{"formula": "TaTiN", "sg": "P4/nmm", "xc": "LDA", "remark": "doubtful: it includes the strain energy of another functional's geometry", "ΔH_f [eV per atom]": -1.0}